Calculated properties

Q: What does r²SCAN+rVV10 give for tetragonal (P4mm) PbZr$_{0.5}$Ti$_{0.5}$O$_3$(001) sandwiched between SrO-terminated SrVO$_3$(001) electrodes under short-circuit conditions (17 cation planes thick, ending in (Zr,Ti)O2, ordered alloy, cubic perovskite SrVO3 strained to fit the film, abrupt single-domain model, planes counted from the interface that the polarization points away from) (remark: not checked against measurements)?
A: The local density of states at the Fermi energy in cation plane 7 is 6.1e-08 per eV per cation, the local density of states at the Fermi energy in cation plane 8 is 6.6e-08 per eV per cation, the local density of states at the Fermi energy in cation plane 9 is 1e-06 per eV per cation, the local density of states at the Fermi energy in cation plane 10 is 2.5e-06 per eV per cation, the local density of states at the Fermi energy in cation plane 11 is 3.1e-05 per eV per cation and the local density of states at the Fermi energy in cation plane 12 is 0.00012 per eV per cation.

Q: What does r²SCAN+rVV10 give for a short-circuited NiAl(001)/Zn$_{0.67}$Mg$_{0.33}$O(0001)/NiAl(001) capacitor with a wurtzite film and Ni-terminated electrodes (8 cation layers, ordered alloy with the minority cation in zigzag chains, CsCl-structure NiAl electrodes strained to the film's in-plane lattice, abrupt interfaces, single domain, layer 1 at the interface the polarization points away from) (remark: not checked against measurements)?
A: The local density of states at the Fermi energy in cation plane 7 is 0.0073 per eV per cation and the local density of states at the Fermi energy in cation plane 8 is 0.033 per eV per cation.

Task: estimate the r²SCAN+rVV10 result for a shorted capacitor of wurtzite Al0.67Sc0.33N (0001) between Mo(110) electrodes (8 cation planes thick, ordered alloy with zigzag chains of the rarer cation, bcc Mo strained to fit the film, single domain, with In in place of all the outermost cations at its top interface, polarized toward the top interface, planes counted from the interface that the polarization points away from) (remark: not checked against measurements; an interface reacted).
Answer: local density of states at the Fermi energy in cation plane 7 0.0075 per eV per cation and local density of states at the Fermi energy in cation plane 8 0.083 per eV per cation